First-principles data

We ran DFT (r2SCAN) on a (1 0 1) slab of scheelite-type ReNaO4 (Na termination above O) and found that its surface energy σ is 0.23 J m⁻².

We ran DFT (r2SCAN) on a (1 0 1) slab of Al4Mo2Yb [I4/mmm, tetragonal] (half a layer of Yb termination above Mo) and found that its surface energy σ is 1.81 J m⁻².